a-InGaZnO4, O atom (neighbours Zn at 1.87 Å (which has 4 O), In at 2.07 Å (6 O), In at 2.18 Å (5 O), In at 2.60 Å (6 O)), melt-quench model no. 2, without defects, 1 eV smearing, energy calibration from the experimental ZnO peak position by r²SCAN with half a core hole (remark: such values missed their lab check; a learned potential made the glass) => oxygen K-edge XAS onset (0.25 Mb cross-section threshold) 531.64 eV, O K-edge absorption centroid position in the 528–548 eV window 538.69 eV, O K-edge XANES peak energy (peak 1 of 3) 533.4 eV, E_peak (O K-edge XAS, 2nd of 3 peaks) 536.7 eV, energy position of peak 3 of 3 in the O K-edge absorption spectrum 539.6 eV